Na3Mg2BiO6 (space group C2/m, monoclinic) / DFT (PBEsol) / lowest optical phonon frequency at Γ (imaginary shown as negative): 150.4 cm^-1
MgCd4S2Te3 (space group R3m, rhombohedral) / HSE06 hybrid DFT / enthalpy of formation: -0.73 eV per atom
enargite Cu3AsS4, -0.5% biaxial strain in the (100) plane / DFT (PBEsol) / lowest optical phonon frequency at Γ (imaginary shown as negative): 59.50 cm^-1
NaMgCuF6 (space group P312, trigonal) / DFT-LDA (remark: doubtful) / effective mass of electrons: 4.94 m_0